Calculations on an As DB (AsGaIn back-bonded) near Al<sub>2</sub>O<sub>3</sub>/In<sub>0.5</sub>Ga<sub>0.5</sub>As(001) with As termination (site in In<sub>0.5</sub>Ga<sub>0.5</sub>As, distance to interface 2 = 1.3 Å, lower (001) face with As termination, next to Al<sub>2</sub>O<sub>3</sub>) with HSE06 (remark: one site in one model; shallow levels aren't counted) yield a charge state with the lowest formation energy at every Fermi level in the In<sub>0.5</sub>Ga<sub>0.5</sub>As gap of -1 e. With transition-state theory on optB88-vdW//r2SCAN+rVV10, we obtain for the reaction Mo(PhEt)2 → C16H19Mo* + H* (by C-H scission; Mo(PhEt)2 = bis(ethylbenzene)molybdenum) at a full inhibitor layer of ethanol (bound by EtOH → C2H5O* + ½ H2; 5.9 per nm²) on clean Mo(110) surface (10 Pa gas pressure, 1.54 nm² cell) (remark: not checked against measurements; an unconfirmed saddle; assumes that the H is carried off; with estimated vibrations) a log10(net TOF / s⁻¹) at 150 °C, without competing reactions of -7.5, a log10(net TOF / s⁻¹) at 250 °C, without competing reactions of -6.5 and a log10(net TOF / s⁻¹) at 350 °C, without competing reactions of -5.8.